Computed values

reaction Pt(CH3)2(CO)2* → Pt(CH3)2(CO)* + CO* on Si-terminated PtSi(011) (axes b < a < c) precovered with 5.7 I per nm², surface cell area 1.58 nm² by optB88-vdW//rev-vdW-DF2 (remark: the same calculation in rev-vdW-DF2 missed its lab check on clean surfaces' barriers; the barrier may be too high, as the path starts above the reactants' lowest state; no saddle was found on the path; it binds differently on the clean surface) => energy of the proposed path's top less that on the clean surface, both relative to the gas 1.18 eV